Calculated properties

| crystal | symmetry | system | functional | result |
|---|---|---|---|---|
| monoclinic Gd2GeO5(001) surface | P2_1/c | outermost layer O (out of GdO), subsurface Gd, Ge, a half-occupied layer of O, O, O, Gd (out of GdO), GdO, O, O, Gd, Ge, 4 O, Ge, Gd, O, O, GdO and GdO | r²SCAN | site-projected magnetic moment of the outermost Gd atoms 6.79 μ_B |
| trigonal ordered Ge0.5Si0.5O2(01-12) surface | P3_121 | outermost layer O, subsurface O, from the bulk band edges | r²SCAN | electron affinity (EA) 3.20 eV |